Computed values

Within r²SCAN+rVV10//rev-vdW-DF2, the surface step CoCl₂* + SiI₃* → CoCl* + SiClI₃* on the Co/Si-terminated (110) face of CoSi₂ (remark: the same calculation in rev-vdW-DF2 missed its lab check; close to its periodic image, so may depend on the cell's size; only an estimate, as no saddle converged) is found to have an activation energy relative to the separately adsorbed reactants of 0.68 eV.

Within BEEF-vdW on rev-vdW-DF2 geometries, an ordered monolayer of the thiol C8H18S (R-SH → RS* + ½ H2, R = octyl) on bare θ-TaN(0001), ending in Ta (4.48 molecules per nm², 1 per cell) (remark: not checked against measurements; the uncoated surface has a lower, rebuilt form) is found to have an average reaction energy per adsorbate (uncoated surface and gas as reference, negative = favourable) of -2.93 eV.

Within G0W0@ωB97X-D3(BJ)//ωB97X-D3(BJ), gaseous W(CO)4(NMe3) (name: tetracarbonyl(trimethylamine)tungsten) (remark: not checked against measurements) is found to have an EB of occupied level 7 (numbered from the HOMO, degenerate levels grouped) of 14.2 eV, an EB of occupied level 8 (numbered from the HOMO, degenerate levels grouped) of 14.4 eV, an EB of occupied level 9 (numbered from the HOMO, degenerate levels grouped) of 14.7 eV, an EB of occupied level 10 (numbered from the HOMO, degenerate levels grouped) of 15.0 eV, an EB of occupied level 11 (numbered from the HOMO, degenerate levels grouped) of 15.1 eV and an EB of occupied level 12 (numbered from the HOMO, degenerate levels grouped) of 15.2 eV.

Within RPBE, interstitial O at the asymmetric 52.2° grain boundary (3 -4 0)/(2 -11 10) (Σ75) in fcc Ir (site ranked 120 of 132 from the most stable by a learned potential, 0.9 solute atoms per nm²) (remark: not checked against measurements) is found to have a solute segregation energy with respect to the most stable solute site in bulk Ir (negative for attraction) of 0.40 eV.

Within r²SCAN on HSE06 geometries, Sb on Ga's site in zinc-blende GaP in F-43m (charge -1, spin 1/2, about C3v symmetry, nucleus: Ga with 4 P at 2.36 Å, 8.34 Å from the atom with the most spin, mean of 3 alike) (remark: the isotropic part lacks core polarization; in a test radical the isotropic part was over 25% off the all-electron value) is found to have a gallium-69 contact hyperfine constant of 42.2 MHz and an anisotropic part (A∥ − a_iso)/2 of the ⁶⁹Ga hyperfine interaction of 1.40 MHz.

the second intermediate in the aqueous cleavage of the Si-Ge bond of SiH2(OH)-GeH3 (a cluster model of SiGe) by HF2⁻ with NH4⁺ (3 further explicit waters, etchant at 1 mol/L, its parts already together, associative path; at this point: with the bond broken and a new group on the center) was studied in B3LYP-D4/C-PCM, where its Si(central)–Ge(leaving) bond length equals 4.323 angstrom, its length of the new Si-F bond equals 1.637 angstrom and its angle subtended at the central atom by the added group and the leaving group equals 98 deg.

Within ωB97X-D3(BJ), the reactant complex of the gas-phase protolysis WCl3F2 + HF → WCl2F3 + HCl (doublet) is found to have a distance between the W and Cl atoms whose bond is broken in the reaction of 2.35 angstrom, a tungsten-chlorine bond order from Mayer analysis for the bond that the reaction breaks of 0.91, a distance between the H and F atoms whose bond is broken in the reaction of 0.95 angstrom, a hydrogen-fluorine bond order from Mayer analysis for the bond that the reaction breaks of 0.88, a r_W–F (bond formed during the reaction) of 2.33 angstrom and a bond order (Mayer) of the W–F bond formed on going from reactants to products of 0.24.

Within r²SCAN, an Ru atom inserted into amorphous La₂Hf₂O₇ (q = +1, cell-to-cell mean) (remark: a learned potential made the glass) is found to have a Bader charge of Ru at the transition state of migration of 0.64 e, a M_tot at the migration TS of 1 μB, a dNN(Ru) at the migration transition state of 2.00 angstrom and a saddle-point strain energy of the amorphous network during migration of 1.94 eV.